Calculated properties

Compound, Space group, Case, Method, Remark, Vertical optical transition energy for hole ionization at q = +6 [eV]
monoclinic HfO2, P21/c, "interstitial Mo, net spin 0 μB at charge +6 and 1 μB at charge +5", HISS, an unsure charge correction; the host also self-traps holes; such values missed their lab check, 1.51